Calculated properties

We ran hybrid DFT (HSE06) on cubic RhPtAgAl (F-43m, No. 216) (remark: doubtful: the cell is unstable against strain in DFT) and found that its C11 is 157.1 GPa, its C12 is 197.4 GPa and its C44 is 19.85 GPa.
We ran SevenNet-0 (machine-learned potential) on tetragonal V4Pt3Co (P4/mmm, No. 123) and found that its C11 is 246.9 GPa, its C12 is 282.7 GPa, its C13 is 197.9 GPa, its C33 is 417.0 GPa and its C44 is 61.73 GPa.
When cubic AgW3 (Fm-3m, No. 225) is calculated with PET-OMat-S (machine-learned potential) (remark: doubtful: the cell is unstable against strain in DFT), the C11 is 207.3 GPa, the C12 is 254.9 GPa and the C44 is 111.1 GPa.
When cubic Rb3TaSe4 (I-43m, No. 217) is calculated with PET-OMat-S (machine-learned potential) (remark: doubtful: the cell is unstable against strain in DFT), the C11 is 30.25 GPa, the C12 is 3.25 GPa and the C44 is -2.13 GPa.
We ran DFT (r2SCAN) on cubic MgTaRuAu (F-43m, No. 216) (remark: doubtful: the cell is unstable against strain in DFT) and found that its C11 is 175.0 GPa, its C12 is 188.6 GPa and its C44 is 69.27 GPa.
When bct Sn (I4/mmm) is calculated with MACE-MPA-0 (machine-learned potential), the C11 is 43.60 GPa, the C12 is 52.07 GPa, the C13 is 48.45 GPa, the C33 is 61.11 GPa and the C44 is 11.31 GPa.
We ran MACE-MPA-0 (machine-learned potential) on trigonal Mg3Pd4Hg2 (P-3m1, No. 164) and found that its C11 is 149.8 GPa, its C12 is 68.50 GPa, its C13 is 53.82 GPa, its C33 is 122.7 GPa and its C44 is 18.44 GPa.
When SrTi2ZrO6 (P4/mmm) is calculated with SevenNet-0 (machine-learned potential), the C11 is 284.4 GPa, the C12 is 118.1 GPa, the C13 is 111.7 GPa, the C33 is 330.7 GPa and the C44 is -286.7 GPa.
We ran EAM (force field) on fcc tantalum (remark: doubtful: the cell is unstable against strain in DFT) and found that its C11 is 71.28 GPa, its C12 is 148.3 GPa and its C44 is 69.47 GPa.
We ran DFT (r2SCAN) on cubic TaPt (Pm-3m, No. 221) (remark: doubtful: the cell is unstable against strain in DFT) and found that its C11 is 120.8 GPa, its C12 is 314.9 GPa and its C44 is 14.11 GPa.
We ran SevenNet-0 (machine-learned potential) on tetragonal Ba5Bi2O2 (P4/mmm, No. 123) and found that its C11 is 44.37 GPa, its C12 is 44.85 GPa, its C13 is 23.88 GPa, its C33 is 48.37 GPa and its C44 is 10.10 GPa.
When cubic platinum (Im-3m, No. 229) is calculated with DFT-PBEsol (remark: doubtful: the cell is unstable against strain in DFT), the C11 is 205.7 GPa, the C12 is 314.5 GPa and the C44 is 165.8 GPa.